1. tetragonal Er5Pt2Bi [No. 140]: r²SCAN+rVV10 particle elongation (Gibbs–Wulff construction) 1, equilibrium crystal shape (ECS) flatness 1.23, area fraction of the dominant facet family in the Wulff shape 19 %, ⟨γ⟩_Wulff 1.28 J/m^2, E_form (5 nm NP) -0.819 eV per atom, ECS sphericity 0.96
2. hexagonal RbGe3NbO9 [No. 188], (10-14) slab: DFT-r2SCAN surface formation energy 1.10 J/m^2